Computed values

When K3RhF6 (C2/m) is calculated with hybrid DFT (HSE06), the calculated least direct gap is 4.72 eV, the calculated band gap with spin-orbit coupling is 4.62 eV and the calculated least direct gap with spin-orbit coupling is 4.62 eV.

We ran hybrid DFT (HSE06) on SrB4Se7 (Pmn21) and found that its calculated least direct gap is 3.17 eV and its calculated band gap with spin-orbit coupling is 3.07 eV.